Simulation summary

## BiInTe (No. 62)
r2SCAN + SOC results
Eg (r2SCAN+SOC): 0.29 eV

## Cs₂LaPu₃O₁₂ (No. 12)
r2SCAN+U results
energy above the ground-state hull: 24 meV per atom
crystallographic density Dx: 6.72 g/cm³